Simulation summary

When a surface Co atom (bonded to H and 9 Co, and to B of the adsorbate; 0.1 Å above the adsorbate-free surface's top heavy atom; one of 2 alike) beside the adsorbed product of the step BH3 → BH2* + H* on adsorbate-free Co (0001) facet (coverage 1.19 per nm²) is calculated with r2SCAN ΔSCF on r2SCAN+rVV10 geometries (remark: its lab check passed, but had no case like this; its calibration, in a metal, may not carry over; the product may have lower forms; about the mean of a spin-split line), the binding energy of the Co 2p3/2 photoemission line (zero at the Fermi level, calibrated using one measured line) is 778.37 eV.